Calculated properties

tetragonal Ag2GaAlSe4 (I-4); r²SCAN's bands fitted to HSE06's (with spin-orbit coupling); Eg used (HSE06+SOC) 1.81 eV
monoclinic CuTi2O5 (C2/c); r²SCAN+U (remark: without scattering by spins); r2SCAN+U phonon thermal conductivity in the a direction at 300 K from Boltzmann transport theory 5.09 W/(m·K); b-axis κL at 300 K from the phonon BTE with r2SCAN+U 4.85 W/(m·K); κL along c at 300 K (r2SCAN+U, phonon BTE) 6.69 W/(m·K); largest principal value of the r2SCAN+U BTE lattice thermal conductivity tensor at 300 K 6.70 W/(m·K); average κL at 300 K without isotope scattering (r2SCAN+U, phonon BTE) 5.46 W/(m·K)